First-principles data

| Formula | Case | Functional | Electron affinity (EA) [eV] |
|---|---|---|---|
| stannic sulfide (SnS2) | nanosheet, two layers, parallel, S over S | PBE+D3(BJ) | 5.26 |